## La2NiAl4Ge2 in I4/mmm
HSE06 results
calculated band gap: 0.00 eV

## Hf2Ni4ZnIn in P-3m1, (10-10) surface, 3.6 Å film
optPBE-vdW results
remark: doubtful: it includes the strain energy of another functional's geometry
surface energy: 2.25 J/m2

## MoZn3 in P63/mmc, (0001) facet, 11.1 Å film
r2SCAN+D3(BJ)-ATM results
surface energy: 2.06 J/m2

## In2Te3, Al substituting for In (site 1 of 2) in a sheet, 1 in 14
PBEsol results
lattice constant a: 4.331 Å
lattice constant b: 4.334 Å
height between the outermost atoms: 7.489 Å
mean distance from the doped site to its 4 nearest neighbours: 2.646 Å
change in area per atom: 2.333 %

## BaAu4As2 in C2/m, (100) facet, 4.0 Å film
HSE06 results
remark: doubtful: it includes the strain energy of another functional's geometry
surface energy: 0.56 J/m2

## BaGd2O4 in Fd-3m, neutral interstitial barium (Ba_i), 28-atom cell
PBEsol results
remark: doubtful: a label or description may not fit the structure that was computed
largest shift of a host atom: 2.200 Å

## CsAgS3 in C2/c, (100) facet, 11.2 Å film
HSE06 results
calculated smallest direct gap: 0.262 eV

## Ba2MgS2I2 in I4/mmm, (100) facet, 5.0 Å film
HISS results
calculated band gap: 4.32 eV

## davemaoite (calcium metasilicate) in Pm-3m, antimony-for-calcium substitution (Sb_Ca), 1 in 8
PBEsol results
remark: doubtful: the cell's symmetry or starting geometry may have kept it from a lower structure
substitution energy: 8.72 eV

## Be2HgZn3S6 in C2
PBEsol results
transverse speed of sound in a polycrystal: 2.859 km/s
elastic Debye temperature: 361.4 K

## Na2CN2 in C2/m, (010) surface, 4.9 Å film
PBEsol results
ionization energy: 4.37 eV

## Hf3Zr2S9Te in Cm, nanosheet, 2 layers
HSE06+D3 results
calculated smallest direct gap: 0.805 eV

## La2Pd5Ge2 in P4/mmm, neutral La vacancy (12-fold site), 36-atom cell, from the pure elements
PET-OMat-S (machine-learned potential) results
defect formation energy: 3.77 eV

## AgPb2ClBr4 in C2/m, indium-for-lead substitution (In_Pb), 1 in 6
DD-RSH-CAM results
remark: doubtful
calculated widest gap near the Fermi level: 1.334 eV

## CaVO3, (100)-oriented slab, about 8 Å thick, with Se for the outermost O
HSE06 results
remark: doubtful
electron affinity: 5.22 eV

## Co8Fe5RuNi2 in Fmm2
PBEsol+DMFT results
largest lasting moment of a d shell in the paramagnet: 1.890 μB
largest instantaneous moment of a d shell: 2.419 μB